First-principles data

Compound, Space group, System, Functional, Remark, Result, observed
tetragonal TiCoIrAl, No. 93, -, DFT-LDA, doubtful: it includes the strain energy of another functional's geometry, ΔE_f -0.76 eV atom⁻¹, -
orthorhombic Y2Ga3, No. 63, -, r2SCAN meta-GGA, -, density of states within about 0.2 eV of the Fermi energy 0.483 states/eV per atom; Hill-averaged shear modulus G_H 57.17 GPa; E_VRH 137.5 GPa; ν_VRH 0.202; polycrystalline longitudinal elastic wave velocity v_l 5.136 km s⁻¹; transverse wave speed c_T in a polycrystalline solid 3.137 km s⁻¹, -
rhombohedral Ru3PtGa4, No. 166, -, SevenNet-l3i5 (machine-learned potential), -, B_0 195 GPa, -
tetragonal Mn3CoFe6Ni6, No. 107, "uniaxial [001] strain of +3%, laterally clamped", MEAM (force field), -, strain energy E_s 7.091 meV atom⁻¹; uniaxial normal stress (compression negative) 6.387 GPa, -
orthorhombic Cu2PbSe2Te, No. 44, -, PET-MAD-S 1.6 (machine-learned potential), -, minimum optical phonon frequency ω_min at the Γ point (imaginary modes negative) 37.35 1/cm, -
trigonal InSbSe2Te, No. 156, -, RPA@r2SCAN, -, ΔE_f -0.39 eV atom⁻¹, -
C26H10N4, P-1, at 4 GPa, HSE06+D3(BJ), -, calculated lowest direct band-gap energy E_dir 0.888 eV, -
tetragonal MnFe4Co4Ni, No. 99, uniaxial [110] strain of -1.5%, DFT (PBEsol), -, mean atomic volume 10.3 A^3/atom, -
rhombohedral Pb3Zn2Te5, No. 166, -, DFT-LDA, -, density of states within about 0.2 eV of the Fermi energy 0.079 states/eV per atom, -
C9H5N, P-1, -, r2SCAN+D3(BJ), doubtful, reciprocal of the direction-averaged inverse hole effective mass 3.159 m0, -
TaV2Rh3Ni6, C2/m, +1.5% biaxial strain in the (100) plane, HSE06 hybrid DFT, -, mean atomic volume 12.3 A^3/atom, -
orthorhombic LaAuS2, No. 58, -, DFT (PBEsol), doubtful, reciprocal of the direction-averaged inverse hole effective mass 0.715 m0, -
Sc3S4, Cmmm, -, DFT (PBEsol), -, B_0 79 GPa, -
tetragonal BaMg2Au2, No. 139, -, vdW-DF-C09, -, density of states within about 0.2 eV of the Fermi energy 0.468 states/eV per atom, -
In4GaAs3Sb2, Imm2, -, DFT (PBEsol), -, ΔE_f -0.02 eV atom⁻¹, -
hexagonal Zr3PtPdNiCd3, No. 189, -, DFT (PBEsol), -, density of states within about 0.4 eV of the Fermi energy 0.755 states/eV per atom, -
trigonal LuHBrI, No. 164, "P-3m1 site ordering, fraction of unlike pairs = 15%", r2SCAN+D3(BJ), -, ΔE_f -1.63 eV atom⁻¹, -
orthorhombic NbCu3Al, No. 63, uniaxial [001] strain of +0.75%, HSE06 hybrid DFT, -, calculated band gap E_g 0.00 eV, -
tetragonal WMn4, No. 87, -, r2SCAN meta-GGA, doubtful: the reference from which the result counts may be unsound, ΔE_f 0.35 eV atom⁻¹, -
trigonal Co3CuNi2, No. 156, with the lattice vectors of Co3PtNi2, r2SCAN meta-GGA, -, density of states within about 0.2 eV of the Fermi energy 0.901 states/eV per atom; degree of spin polarisation around E_F -69.49 %; largest single-site spin moment (m_max) 1.946 μB, -
orthorhombic tridymite (SiO2), No. 20, shear strain of +5.4% between the [001] and [100] directions, GLLB-SC, -, conduction-band effective mass 0.60 m0, "SiO2 (amorphous): electron mass 0.5 m_e (film, tunnelling effective mass, thermally grown thin oxide, Fowler-Nordheim tunnelling)"
Ta3Os, Pm-3n, -1.5% uniaxial strain along [110], HSE06 hybrid DFT, -, calculated band gap E_g 0.00 eV, -
monoclinic ordered Ta2In0.5Ga0.5, No. 12, -, DFT-LDA, -, density of states within about 0.2 eV of the Fermi energy 0.827 states/eV per atom, -
Mo6SnPb, Pm-3, -, r2SCAN+rVV10, -, density of states within about 0.2 eV of the Fermi energy 0.553 states/eV per atom, -
Zr3Ta5N8, Amm2, -, MACE-MPA-0 (machine-learned potential), -, Hill-averaged shear modulus G_H 151.4 GPa; E_VRH 390.9 GPa; ν_VRH 0.291; polycrystalline longitudinal elastic wave velocity v_l 6.551 km s⁻¹; transverse wave speed c_T in a polycrystalline solid 3.558 km s⁻¹; Θ_D (elastic) 528.3 K, -
tetragonal Ni3Pt5Si4, No. 121, "I-42m site ordering, fraction of unlike pairs = 42%", optPBE-vdW, -, ΔE_f -0.53 eV atom⁻¹, -
triclinic C18H12N4, No. 2, -, vdW-DF2, -, conduction-band effective mass 1.75 m0, -
rhombohedral Ge7SSe5Te, No. 160, -, PET-OMAD-S (machine-learned potential), -, minimum optical phonon frequency ω_min at the Γ point (imaginary modes negative) 31.99 1/cm, -
trigonal ordered AlP0.5Sb0.5, No. 156, -, HSE06 hybrid DFT, -, calculated band gap E_g 0.94 eV, -
monoclinic PtPd3Ni4, No. 8, spin polarisation off, N12, doubtful: it includes the strain energy of another functional's geometry, ΔE relative to the ferromagnetic (FM) start 57.13 meV per Ni atom, -
tetragonal TaV7, No. 139, -, r2SCAN meta-GGA, -, minimum optical phonon frequency ω_min at the Γ point (imaginary modes negative) 118.8 1/cm, -
AgGaSO, Pc, P1 order with 50% unlike pairs, r2SCAN meta-GGA, -, reciprocal of the direction-averaged inverse hole effective mass 1.709 m0; median photon energy of the optical transitions 6.237 eV; energy per atom referenced to the I212121 atomic arrangement 16.61 meV atom⁻¹, -